- amorphous SiO2 with 4.1 OH per nm², reaction C8H18O3P* + H2O → OctPO3H2 + OH* at a full inhibitor layer of octylphosphonic acid (bound by OctPO3H2 + OH* → PC8H18O3* + H2O; 4.1 per nm²), 1.45 nm² cell, gas at 10 Pa: transition-state theory on r2SCAN+rVV10 (remark: this method missed its lab check on layers' densities and losses; one patch of a glass that a learned potential made; the reference surface relaxed to a lower form; the slab has a lower form) Arrhenius activation energy of desorption of the gaseous product (250 °C) 1.44 eV, log10 of the prefactor of desorption of the gaseous product in s⁻¹ (250 °C) 22.3, log10 of the rate constant of desorption of the gaseous product in s⁻¹ (250 °C) 8.5
- amorphous HfO2 with 6.7 OH per nm², reaction O-H* + GaCl3 → O-GaCl2* + HCl, 1.19 nm² cell: HSE06-D3(BJ)//r2SCAN+rVV10 (remark: not checked against measurements; one patch of a glass that a learned potential made) reaction energy (from the separated reactants to the separated products) -0.96 eV
- TiN(100) (clean surface), reaction Ru(cymene)(chd) → Ru(cymene)* + chd* (Ru(cymene)(chd) = (1,3-cyclohexadiene)(p-cymene)ruthenium) at a full inhibitor layer of aniline (bound by aniline → C6H6N* + ½ H2; 4.5 per nm²), less one molecule per cell,, slab cell with a surface area of 1.78 nm²: r2SCAN+rVV10 (remark: not checked against measurements; a structure isn't fully relaxed; from a constrained structure, not a true saddle; the inhibitors move aside, over an unknown barrier) transition-state energy (relative to the separated reactants) 4.71 eV
- clean (0001) facet of Ru, triisobutylaluminium adsorbed on a full inhibitor layer of aniline (bound by aniline → C6H6N* + ½ H2; 1.9 per nm²), slab cell with a surface area of 1.57 nm²: transition-state theory on r2SCAN+rVV10 (remark: not checked against measurements; with estimated vibrations) Arrhenius activation energy of molecular desorption (250 °C) 2.10 eV, log10 of the prefactor of molecular desorption in s⁻¹ (250 °C) 19.5, log10 of the rate constant of molecular desorption in s⁻¹ (150 °C) -5.6, log10 of the rate constant of molecular desorption in s⁻¹ (250 °C) -0.8, log10 of the rate constant of molecular desorption in s⁻¹ (350 °C) 2.5
- amorphous Al2O3 surface with an OH density of 7.2 nm⁻², reaction SiMe2(NMe2)2 → SiMe2(NMe2)* + NMe2* (with one of the surface's OH pulled off it and onto the Si in the product's settled form, so that the unit has no bond to the surface; SiMe2(NMe2)2 = bis(dimethylamino)dimethylsilane), slab cell with a surface area of 1.11 nm²: HSE06-D3(BJ)//r2SCAN+rVV10 (remark: not checked against measurements; a product has no bond to the surface, and might desorb; one patch of a glass that a learned potential made; other bonds change too; the slab has a lower form) reaction energy (from the separated reactants to the adsorbed products, with the surface annealed) -1.59 eV
- clean (111) facet of Cu, reaction Mo(PhEt)2 → Mo(PhEt)* + PhEt* (Mo(PhEt)2 = bis(ethylbenzene)molybdenum), slab cell with a surface area of 1.48 nm²: r2SCAN+rVV10 (remark: the saddle covers only part of the step) Bader charge of the reacting Mo atom at the transition state 1.10 e
- bare W(110), reaction HfCl4 → HfCl3* + Cl* at a full inhibitor layer of CF3C2H4SH (bound by CF3C2H4SH → C3H4SF3* + ½ H2; 6.1 per nm²), 1.48 nm² cell, gas at 10 Pa: transition-state theory on r2SCAN+rVV10 (remark: not checked against measurements; a higher saddle may lie on the way; a product has no bond to the surface, and might desorb; an inhibitor lifts off the surface, over an unknown barrier; from a constrained structure, not a true saddle; includes a rearrangement of the surface; the inhibitors move aside, over an unknown barrier; the top may be a constrained point on the way into the layer; with estimated vibrations) log10 of the reverse rate constant in s⁻¹ (250 °C) -6.6